With DFT (r2SCAN), we obtain for the (001) surface of BaCu2Si2O7 in Pnma (ending in 2 O over 2 Cu, from the bulk band edges) an ionization potential (IP) of 6.02 eV. Calculations on the point defect Zr_Al in sapphire (aluminum(III) oxide) with hybrid DFT (HSE06) yield a total magnetization for charge state q = +1 of 0 Bohr magnetons, a total magnetization for charge state q = 0 of 1 Bohr magnetons and a total magnetization for charge state q = -1 of 2 Bohr magnetons. With DFT (r2SCAN), we obtain for the point defect Va_B^0 in orthorhombic iron tetraboride (4g position, fractional coordinates 0.25, 0.69, 0, B-rich chemical potential) an unrelaxed E_form of 0.02 eV. Calculations on Fe2Ga3 (10-10) in No. 164 (terminated by a half-occupied layer of Ga over FeGa) with DFT (r2SCAN) yield a directionally averaged tensile surface stress of 1.1 N/m. With r2SCAN+rVV10, we obtain for In3SeF7 in No. 156 a dNN(In–F) of 2.08 Å and a dNN(In–Se) of 2.60 Å. Calculations on vanadium at the Nb position in sulvanite-type Cu3NbTe4 (growth conditions giving the lowest defect formation energy) with r2SCAN+rVV10 with HSE06 band edges yield an E_form at the VBM (q = 0) of 0.02 eV, an E_form at the VBM (q = -1) of 1.34 eV and an E_form at the VBM (q = -2) of 2.97 eV. Calculations on YAu2Ga (10-12) in No. 194 (terminated by YAu over 2 Ga) with DFT (r2SCAN) yield a work function Φ of 3.49 eV. Calculations on Mg hopping between interstitial positions in yttrium sesquioxide (bixbyite, q=+2) with RPA+ on HSE06's orbitals (remark: this method missed its lab check) yield a migration barrier in all three dimensions of 1.07 eV. Calculations on the (201) surface of Mn4OF6 in P42/nmc (ending in 3 F over O, 3 F and 4 Mn) with r2SCAN+U yield a filled surface-state level above Ev of 0.13 eV and a directionally averaged tensile surface stress of 1.8 N/m. With r2SCAN+rVV10, we obtain for HfTe5 in Cmcm an exfoliation energy of 16.5 meV/Å², an E_exfol/atom of 75 meV per atom, a Φ_monolayer of 4.44 eV, an out-of-plane distance between a layer's outermost nuclei of 5.27 Å and a stacking period per layer in the parent crystal of 7.37 Å. Calculations on the point defect H_i in GaAl3N4 in No. 6 with r2SCAN with HSE06 band edges yield a (+/−) transition level above the valence band of 3.03 eV and a (+/−) transition level below the conduction band of 1.90 eV. With r2SCAN+rVV10 with HSE06 band edges, we obtain for the point defect H_i in LaInGeS4 in No. 4 a (+/−) transition level above the valence band of 1.28 eV and a (+/−) transition level below the conduction band of 0.89 eV. Calculations on Fe3Ge2 (01-12) in No. 166 (terminated by Fe over Ge) with DFT (r2SCAN) yield a work function Φ of 4.61 eV. Calculations on AgCrHfS4 (110) in No. 74 (terminated by a half-occupied layer of Ag over S) with DFT (r2SCAN) yield a local magnetic moment of the topmost Cr atoms of 2.71 Bohr magnetons. With r2SCAN+rVV10, we obtain for Ta4Pd3Te16 in No. 12 an exfoliation energy of 23.4 meV/Å², an E_exfol/atom of 96 meV per atom, a monolayer density of states at the Fermi level of 0.46 per eV per atom, a Φ_monolayer of 4.80 eV and an out-of-plane distance between a layer's outermost nuclei of 4.24 Å. Calculations on B on P's site in Na3BP2 in P21/c (site 4e at 0.45 0.06 0.73, in the growth that favours it most) with r2SCAN with HSE06 band edges yield a formation energy with the Fermi level at midgap of 3.31 eV. Calculations on Li on Ta's site in Li8TaNb7O24 in R3 (in the growth that favours it most) with r2SCAN with HSE06 band edges yield a formation energy with the Fermi level at midgap of 3.40 eV. With DFT (r2SCAN), we obtain for Ba2NdRuO6 (001) in No. 12 (terminated by a half-occupied layer of Nd over O) (remark: 4f moments left out) a local magnetic moment of the topmost Ru atoms of 1.44 Bohr magnetons. With hybrid DFT (HSE06), we obtain for the (Va_Sn–Sb_Sn) defect complex in rutile tin(IV) oxide (remark: Sb_Sn–v_Sn can rearrange into a lower defect; v_Sn can rearrange into a lower defect) a pairing energy for Sb_Sn^+ + Va_Sn^3- ⇌ (Sb_Sn–Va_Sn)^2- (positive means attraction) of 1.75 eV. With DFT (r2SCAN), we obtain for FeGaAl (011) in No. 47 (terminated by GaAl over Fe and, on the other side, terminated by Fe over GaAl) an average surface energy of 1.87 J/m² and an isotropic part of the mean tensile surface stress of -0.4 N/m. Calculations on the point defect K_Ba in double perovskite Ba2DySbO6 with DD-RSH-CAM (remark: further charges may be stable; 4f levels left out) yield a (+/0) donor level above the valence band of 1.16 eV, a (+/0) donor level below the conduction band of 5.91 eV, a (0/−) acceptor level above the valence band of 1.21 eV and a (0/−) acceptor level below the conduction band of 5.86 eV. Calculations on the (In_Zn–Al_Zn) defect complex in zinc monoselenide with hybrid DFT (HSE06) yield a pairing energy for Al_Zn^+ + In_Zn^+ ⇌ (Al_Zn–In_Zn)^2+ (positive means attraction) of -0.38 eV and a pairing energy for Al_Zn^+ + In_Zn^+ + 2 e⁻ ⇌ (Al_Zn–In_Zn)^0 (positive means attraction) of 0.07 eV. Calculations on the point defect Va_In in beta-NaFeO2-type lithium selenoindate with hybrid DFT (HSE06) yield a (−/3−) transition level above the valence band of 2.18 eV and a (−/3−) transition level below the conduction band of 0.48 eV. With DFT (r2SCAN), we obtain for the (001) surface of CaCr(PO4)2 in C2/m (ending in half a plane of Ca over O) an outward shift δz of outer Ca atoms with respect to mid-slab of -0.38 Å. Calculations on the point defect P_S in germanium(II) sulfide in No. 11 (growth conditions giving the lowest defect formation energy) with r2SCAN+rVV10 with HSE06 band edges (remark: The perfect crystal gains by a distortion that a defect or a carrier set off in another calculation, so it is probably unstable at 0 K, and these numbers are for the undistorted form) yield an E_form at the VBM (q = 0) of 0.60 eV and an E_form at the VBM (q = -1) of 0.61 eV. With r2SCAN+rVV10, we obtain for NiPdNbTe3 in P21/m a calculated monolayer band gap of 0.00 eV. With r2SCAN+rVV10 with HSE06 band edges, we obtain for the point defect Va_S in zinc hexathiohypodiphosphate in No. 12 (Wyckoff 8j, (x, y, z) = (0.25, 0.33, 0.25), defect E_f minimized over growth conditions) (remark: further charges may be stable) an E_form at the VBM (q = 0) of 0.72 eV. Calculations on interstitial Bi in BiIn3S4 in Cc with r2SCAN+rVV10 with HSE06 band edges (remark: further charges may be stable) yield a number of unpaired electrons in the +3 charge state of 0.00, a number of unpaired electrons in the +2 charge state of 1 and a number of unpaired electrons in the +1 charge state of 0.00. With r2SCAN with HSE06 band edges, we obtain for the point defect Va_Pd in PdB2O4 in No. 122 (4a site at (0, 0, 0)) (remark: further charges may be stable) a (−/2−) double acceptor level above the valence band of 1.26 eV and a (−/2−) double acceptor level below the conduction band of 1.67 eV. With r2SCAN with HSE06 band edges, we obtain for Na on Ca's site in CaP2O6 in Cc (site 4a at 0 0.05 0, in the growth that favours it most) (remark: further charges may be stable) a formation energy with the Fermi level at midgap of -0.37 eV. Calculations on MgInBr3 (100) in No. 62 (terminated by In over Br, Br, Mg, In, Br, Br and Mg, from the bulk band edges) with hybrid DFT (HSE06) yield an E_vac − E_CBM of 2.47 eV. Calculations on the (10-10) surface of wurtzite CdTe in P63mc (ending in CdTe over CdTe, from the bulk band edges) with hybrid DFT (HSE06) yield an ionization potential (IP) of 5.77 eV. Measurements on CdTe (F-43m) find an ionisation energy of 5.8 eV.